{"formula": "pristine AlN (10-10) facet", "case": "C atom (bonded to 2 H, C and Ga; one of 2 alike) of intact adsorbed GaEt3, coverage 1.08 per nm²", "xc": "PBEsol ΔSCF on r2SCAN+rVV10 geometries", "remark": "not checked against measurements; at best metastable, as a reacted form is lower", "core-level C 1s binding-energy shift (relative to C bonded to 2 H, C and Ga in gaseous GaEt3) [eV]": -0.68}
{"formula": "the aqueous cleavage of the W-O bond of WO2(OH)-OWO2OH (a cluster model of WO3) by H3PO4", "case": "4 further explicit waters, etchant at 1 mol/L, a path on which the metal first binds the new group", "xc": "LC-ωPBE-D3(BJ)/SMD//B3LYP-D4", "remark": "this method missed its lab check; B3LYP-D4 and ωB97M-V disagree, so the saddle may be misplaced; the metal has fewer neighbors than in many solids, so may react far more easily than its film; the metal may hold too few waters; ωB97M-V's barriers on metals are below measured ones; forms with a further bridge, which can be much lower, were left out", "Gibbs energy barrier at 25 °C (largest rise from the reactants or any minimum reached first) [kJ/mol]": 44.3, "log10 of the Eyring rate per bond in s⁻¹ (25 °C, 1 mol/L of etchant)": 5.0}
{"formula": "the reaction RhO(acac)* → RhO* + acac* on Rh(100)", "case": "acac: acetylacetonate", "xc": "r2SCAN+rVV10//rev-vdW-DF2", "remark": "this method puts whole depositions too far uphill", "reaction energy (each species adsorbed separately) [eV]": 0.36}
{"formula": "gaseous Y(OAc)3", "case": "name: tris(acetato)yttrium", "xc": "PBE0-D3(BJ)//ωB97X-D3(BJ)", "remark": "not checked against measurements", "vertical ionization energy [eV]": 9.96, "adiabatic ionization energy [eV]": 9.61}
{"formula": "amorphous In-Ga oxide (In:Ga = 1:5)", "case": "Ga atom (bonded to 4 O; 3.03 Å from the defect) at interstitial H (charge -1; as H on metal; nearest metals Ga at 1.6 Å, In at 2.3 Å, Ga at 3.0 Å, In at 3.1 Å and Ga at 3.2 Å)", "xc": "HSE06 on r2SCAN geometries", "remark": "such values missed their lab check; a learned potential made the glass; usually not the lowest form at this charge", "quadrupole coupling C_Q of ⁷¹Ga [MHz]": -10.7}
{"formula": "adsorbate-free RuAl(110)", "case": "ordered monolayer of the alcohol C8H18O (R-OH → RO* + ½ H2, R = octyl), 5.32 molecules per nm², 2 per cell", "xc": "r2SCAN+rVV10 on rev-vdW-DF2 geometries", "remark": "not checked against measurements; r2SCAN+rVV10's magnetism here may be an artefact", "reaction energy per molecule (from the uncoated surface and the gas, negative if favourable) [eV]": -1.67, "work function of the uncoated surface [eV]": 4.81}
{"formula": "OH adsorbed on I-precovered Mo(321) with 5.4 I atoms per nm²", "case": "1.11 nm² cell", "xc": "rev-vdW-DF2", "net Bader charge on the adsorbate [e]": -0.61, "work function change on adsorption [eV]": -0.10, "highest harmonic wavenumber of the adsorbate [cm-1]": 3564}
{"formula": "baddeleyite (zirconia)", "case": "Ca dopant on a Zr site next to a Cl dopant on an O site, charge -2, spin 1/2, on the O site with 3 Zr at a mean 2.09 Å, about C1 symmetry", "xc": "r2SCAN on HSE06 geometries", "net spin on all the Ca atoms [electrons]": 0.00, "net spin on all the Cl atoms [electrons]": 0.01, "net spin on all the O atoms [electrons]": 0.28, "net spin on all the Zr atoms [electrons]": 0.71}
{"formula": "reaction Ru(dmbd)(CO)3* → Ru(CH3C(CH)C(CH2)CH3)(CO)3* + H* on Ru(10-15) precovered with 1.2 dmbd per nm²", "case": "1.69 nm² cell, dmbd: 2,3-dimethylbutadiene", "xc": "harmonic transition-state theory on r2SCAN+rVV10//rev-vdW-DF2", "remark": "the same calculation in rev-vdW-DF2 missed its lab check on clean surfaces' barriers; may be too fast, as any rise to the separated fragments isn't counted", "log10 of the reaction probability per collision from the gas (300 °C, if the layer doesn't block it)": 0.0}
{"formula": "missing Ge atom close to the GeO2/Ge(001) heterointerface", "case": "5.1 Å into the Ge from interface 1, at a site bonded to 4 Ge", "xc": "r2SCAN meta-GGA", "remark": "one site in one model; not converged with the cell's size; the same calculation in HSE06 missed its lab check", "transition level above valence band of Ge (-1/-2) [eV]": 0.07}
{"formula": "amorphous In-Zn oxide (In:Zn = 1:3)", "case": "O atom (bonded to 1 In and 3 Zn; 3.97 Å from the defect) at interstitial H (charge -1; as a hydroxyl; nearest metals Zn at 2.5 Å, In at 2.5 Å, Zn at 2.6 Å, In at 2.7 Å and Zn at 2.7 Å)", "xc": "r2SCAN meta-GGA", "remark": "such values missed their lab check; a learned potential made the glass; it may ionize in a larger cell; metals trap two of the electrons, and in HSE06 such forms are almost never as stable as charge +1", "quadrupole coupling C_Q of ¹⁷O [MHz]": -2.58, "field-gradient asymmetry η": 0.88}
{"formula": "tetragonal Hf0.5Zr0.5O2 (P42/nmc) whose cation sites are 3.12% Al and 3.12% Gd and whose O sites are 1.56% vacant for charge compensation", "case": "stress-free, one quasi-random Hf15Zr15AlGdO63 cell", "xc": "HSE06 on r2SCAN+rVV10 geometries", "remark": "the same calculation in r2SCAN+rVV10 missed its lab check", "energy relative to the polar Pca21 phase [meV per formula unit]": 13.5}
{"formula": "hydroxylated α-cristobalite SiO2(101) (single silanols, 4.9 OH/nm²)", "case": "O atom (in C5H5MgO3; bonded to 2 O) of the adsorbed product of the step O-Mg(C5H5)* + O3 → O-Mg(C5H5O3)* (earlier: MgCp2 binds at O-H and loses Cp as CpH), coverage 0.61 per nm²", "xc": "r2SCAN on r2SCAN+rVV10 geometries", "remark": "the product may have lower forms; less sure, as electrons probably drifted into a level that the hole pulls down", "Bader charge of O (with the core hole, counting its charge) [e]": 0.00, "adsorbate's gain of Bader electrons with the core hole (which overstates the charge transfer)": 0.07}
{"formula": "amorphous In-Ga-Zn oxide (In:Ga:Zn = 3:2:1)", "case": "O atom (bonded to 2 In, 1 Ga and 1 Zn at 1.90 to 2.28 Å) (the lower in coupling of 2 such), defect-free, quenched sample 5", "xc": "r2SCAN meta-GGA", "remark": "such values missed their lab check; a learned potential made the glass", "quadrupole coupling C_Q of ¹⁷O [MHz]": -3.03, "field-gradient asymmetry η": 0.70}
{"formula": "BSG dielectric containing four boron atoms per 15 silicon atoms (represented by Si30B8O72)", "case": "reaction Si-O + NH3 → Si-NH2 + H-O of one molecule with one Si-O bond, at one 1.62 Å bond picked for a low transition state, with the attacked Si bonded to 4 O, and the leaving O to 1 B and 1 Si at an angle of 126° to the bond", "xc": "rev-vdW-DF2 on r2SCAN+rVV10 geometries", "remark": "barely checked against measurements; the glass is a bond-switching model; probably about 0.2 eV too low, to judge by coupled cluster on molecules; the highest of 2 saddles; a higher saddle may lie on the way", "transition-state energy (relative to the free gas and the empty glass) [eV]": 0.68, "activation barrier (from the molecule's lowest state beside the bond) [eV]": 0.83}
{"formula": "Si-terminated ZrSi2(021) with one Zr atom 4.6 Å below the surface replaced by S", "case": "axes c < a < b, S relaxes off the site", "xc": "rev-vdW-DF2", "height of S above the clean surface's top atoms [Å]": -3.92, "displacement of S from the lattice site [Å]": 1.01, "distance from S to the nearest Si [Å]": 2.34, "Bader charge of S [e]": -1.16, "largest displacement of a host atom [Å]": 0.38}
{"formula": "Si(100)-(2×1), with one H on each dimer atom", "case": "reaction Si-H* + Fe(iPr-amd)2 → Si-Fe(iPr-amd)* + HiPr-amd (ligand exchange on a hydrogen-ended surface; iPr-amd = N,N'-diisopropylacetamidinato), 1.18 nm² cell", "xc": "r2SCAN+rVV10", "remark": "not checked against measurements", "adsorption energy before reaction (negative if bound) [eV]": -0.88, "reaction energy (from the separated reactants to the separated products) [eV]": 0.45, "reaction energy (from the separated reactants to the separated products, at the best site found) [eV]": 0.26, "reaction energy (from the separated reactants to the adsorbed products, before desorption) [eV]": -1.07, "desorption energy of the gaseous product [eV]": 1.52}
{"formula": "reaction Al(Me-amd)Cl2* → AlCl2* + Me-amd* on Al/Cu-terminated θ-CuAl2(101)", "case": "Me-amd: N,N'-dimethylacetamidinate", "xc": "RPBE//rev-vdW-DF2", "activation barrier from the adsorbed reactant [eV]": 0.37, "energy of the transition state relative to the gas-phase reactant [eV]": 0.29}
{"formula": "Se on S's site beside a vacancy of S across the layer in free-standing monolayer 2H-WS2", "xc": "HSE06 hybrid DFT", "remark": "a lower bound, as the guest's own compounds aren't counted; not checked against measurements", "formation energy when neutral (W-rich, with Se from solid Se) [eV]": 0.78, "formation energy when neutral (S-rich, with Se from solid Se) [eV]": 3.52}
{"formula": "bixbyite In2O3", "sg": "Ia-3", "case": "Os on In's site, charge +1, spin 1, on the In site with 6 O at a mean 2.18 Å, about Ci symmetry", "xc": "HSE06 hybrid DFT", "net spin on all the In atoms [electrons]": 0.06, "net spin on all the O atoms [electrons]": 0.40, "net spin on all the Os atoms [electrons]": 1.55}
{"formula": "bare Pt(111)", "case": "reaction Et* → CH2=CH2* + H* (ligand's decomposition on a metal; following C2H6 → Et* + H), 1.07 nm² cell", "xc": "r2SCAN+rVV10", "remark": "its electronic state is in doubt", "Bader charge of the reacting H atom at the transition state [e]": 0.10}
{"formula": "hexagonal lanthanum oxide", "case": "Hf dopant on a La site next to interstitial O, charge 0, spin 1/2, about Cs symmetry, nucleus: O with 1 O at 2.13 Å and 5 La at 2.42 to 2.97 Å, with the most spin", "xc": "HSE06 hybrid DFT", "remark": "this charge is never the stable one", "net p spin on the atom (in its PAW sphere) [electrons]": 0.418}
{"formula": "argutite (germanium dioxide)", "case": "vanadium dopant on a Ge site, charge +1", "xc": "r2SCAN meta-GGA", "Bader charge of O (mean over 6 atoms 1.9 Å from the defect's centre) [e]": -1.17, "Bader charge of Ge (mean over 2 atoms 2.9 Å from the defect's centre) [e]": 2.58, "Bader charge of O (mean over 7 atoms 3.4 Å from the defect's centre) [e]": -1.29}
{"formula": "polar orthorhombic (Pca21) HfO2 with Y on 12.5% of the cation sites and W on 6.25% of the cation sites", "case": "stress-free, one quasi-random Hf26Y4W2O64 cell", "xc": "DFT-LDA", "remark": "not checked against measurements", "mean optical permittivity": 5.25}